DFT results

formula & symmetry & system & method & remark & aluminum-27 A-tensor principal value closest to zero [MHz] & intermediate-magnitude principal value of the ²⁷Al hyperfine tensor [MHz] & ²⁷Al principal hyperfine constant A$_{ii}$ (largest in magnitude) [MHz] \\
\hline
α-alumina & - & $\mathrm{Cr_{Al}}$, charge +1, spin 1, about C1 symmetry, nucleus: Al with 6 O at 1.85 to 1.96 Å, 3.26 Å from the atom with the most spin, mean of 2 alike & HSE & the isotropic part lacks core polarization & 3.27 & 3.36 & 5.74 \\
wurtzite aluminum nitride & P6$_3$mc & $\mathrm{Ga_{Al}}$–$\mathrm{Zn_{Al}}$ pair, charge +1, spin 1, about Cs symmetry, nucleus: Al with 4 N at 1.87 to 1.91 Å, 1.91 Å from the atom with the most spin & HSE & the isotropic part lacks core polarization & -10.1 & -11.9 & -12.1 \\